DFT results

r2SCAN+U+rVV10 run on CrBr3 [R-3] finished: elastic constant (C11) = 63.5 GPa, elastic constant (C12) = 16.6 GPa, elastic constant (C13) = 6.1 GPa, elastic constant (C33) = 26.8 GPa, elastic constant (C44) = 6.2 GPa, elastic constant (C14) = -0.1 GPa
r2SCAN run on pyrochlore cadmium pyroantimonate finished: electron density of states mass = 0.23 m_e, effective density of conduction states at 300 K = 2.7e+18 per cm³, distance to the next conduction band = 2.83 eV, hole mass = 4.1 m_e, hole density of states mass = 18 m_e, effective density of valence states at 300 K = 2e+21 per cm³
r2SCAN+rVV10 run on C12H14Br2N2PdS [P-1, No. 2] finished: electrons per atom (filled shells, C 2p) = 2.9, band centre from the valence band top (filled shells, C 2p) = -5.16 eV, electrons per atom (filled shells, S 3p) = 3.8, band centre from the valence band top (filled shells, S 3p) = -3.83 eV, electrons per atom (filled shells, Br 4p) = 5.5, band centre from the valence band top (filled shells, Br 4p) = -1.14 eV
r2SCAN+rVV10 run on LaYb3S6 [P21/m] finished: nearest neighbours (Yb–S) = 2.63 Å, nearest neighbours (La–S) = 2.94 Å
r2SCAN+U run on MgGa2VO6 [P1] finished: computed band gap = 1.3 eV
r2SCAN run on manganese distannide [I4/mcm, No. 140] finished: absorption of a small sphere in water (400 to 700 nm) = 11 μm²/μm³, absorption of a small sphere in water (700 to 1350 nm) = 2.9 μm²/μm³
r2SCAN+rVV10 run on Ba3Ca2Sb3 [P63/mcm, No. 193] finished: electrons outside the atoms per formula unit = 0.29
r2SCAN run on Sc4RhAg [F-43m, No. 216] finished: unscreened plasma energy of free electrons = 1.13 eV, lowest plasmon = 11.48 eV, sunlight absorbed by an opaque piece = 43 %, daylight through a 10 nm film = 21 %, mean interband ε2 from 800 to 2500 nm = 34
r2SCAN+U run on Li4Mn3Fe3Te2O16 [Cm, No. 8] finished: electrons per atom (filled shells, Te 5p) = 1.3, band centre from the valence band top (filled shells, Te 5p) = -7.42 eV, electrons per atom (filled shells, O 2p) = 5.1, band centre from the valence band top (filled shells, O 2p) = -4.61 eV
r2SCAN run on Cu2SeCl2 [C2/c] finished: nearest neighbours (Cu–Cl) = 2.31 Å, nearest neighbours (Cu–Se) = 2.41 Å
r2SCAN run on Sc6Ir5Cu [Immm] finished: states at Fermi level with spin-orbit coupling = 0.39 per eV per atom, cohesive energy with spin-orbit coupling = 5.97 eV/atom
HSE06 run on LiHg2Cl5 [P1] finished: computed least direct gap = 4.05 eV, computed band gap with spin-orbit coupling = 3.70 eV, computed least direct gap with spin-orbit coupling = 4.05 eV
r2SCAN run on TlBaSrCa2Cu3O9 [Pm, No. 6] finished: states at Fermi level with spin-orbit coupling = 0.16 per eV per atom
r2SCAN run on SrCu2Zn [R-3m] finished: plasma frequency = 6.10 eV, rms Fermi velocity = 8.18 ×10⁵ m/s, resistivity times mean free path = 11.8 ×10⁻¹⁶ Ω m², lowest plasma frequency = 3.40 eV, highest plasma frequency = 7.07 eV, resistivity times mean free path along best axis = 9.21 ×10⁻¹⁶ Ω m²
r2SCAN run on V4FeRu5 [P4/mmm] finished: colour CIELAB (L*) = 82, colour CIELAB (a*) = 1, colour CIELAB (b*) = -3, colour CIELAB (C*) = 3
r2SCAN run on Y2RuB6 [Pbam, No. 55] finished: energy of formation = -0.7 eV per atom